DFT results

At the r2SCAN+U+rVV10 level, NiUCl6 in No. 12 shows a formation enthalpy of -1.64 eV atom⁻¹.